Computed values

In3PtLaMg [Pmma] was studied in MACE-MPA-0 (machine-learned potential), where its E_f equals -0.60 eV per atom.
Within BLYP, Al4Co3Rh [P4/mmm] (remark: doubtful: it includes the strain energy of another functional's geometry) is found to have an E_f of -0.66 eV per atom.
Within LDA, ZnPb3S3Se [R3m] (remark: doubtful: it includes the strain energy of another functional's geometry) is found to have an E_f of -0.61 eV per atom.
AgAu5P [P4/mmm] was studied in revTPSS (remark: doubtful: it includes the strain energy of another functional's geometry), where its E_f equals 0.11 eV per atom.
Within WC, GaInTi6N2 [P4/mmm] (remark: doubtful: it includes the strain energy of another functional's geometry) is found to have an E_f of -1.14 eV per atom.
Within AM05, Ga3Ag2Ba [P6/mmm] (remark: doubtful: it includes the strain energy of another functional's geometry) is found to have an E_f of -0.29 eV per atom.
Within WC, Cd3HgS2Te2 [R3m] is found to have an E_f of -0.38 eV per atom.
Within PET-MAD-S 1.6+D3(BJ) (machine-learned potential), Sn2HfS4Se2 [Cm] is found to have an E_f of -0.94 eV per atom.
Within rev-vdW-DF2, PtNa2F6 [P-3m1] is found to have an E_f of -2.07 eV per atom.
MoWO6 [P4/mmm] was studied in MS2 (remark: doubtful: it includes the strain energy of another functional's geometry), where its E_f equals -2.03 eV per atom.
AlIn4CuTe8 [P-42m] was studied in SCAN+rVV10 (remark: doubtful: it includes the strain energy of another functional's geometry), where its E_f equals -0.35 eV per atom.
Within RPA@r2SCAN, WLiKO4 [I-4] (remark: doubtful: it includes the strain energy of another functional's geometry) is found to have an E_f of -2.28 eV per atom.
Within HSE06, Bi4PbSnBe2 [I-4] (remark: doubtful: it includes the strain energy of another functional's geometry) is found to have an E_f of 0.18 eV per atom.
Within r²SCAN, PbHgBeSe4 [I-4] is found to have an E_f of -0.39 eV per atom.
Sc2Y2GaAs5 [R-3m] was studied in PET-OMAD-S (machine-learned potential), where its E_f equals -1.12 eV per atom.
In2PBi [I-42d] was studied in r2SCAN+rVV10 (remark: doubtful: it includes the strain energy of another functional's geometry), where its E_f equals -0.15 eV per atom.